First-principles data

CH₃CN* → CH₂CN* + H* on Co/Si-terminated CoSi(100) by optB88-vdW//rev-vdW-DF2 (remark: not checked against measurements) -> surface reaction energy ΔE, each adsorbate in its own cell 0.47 eV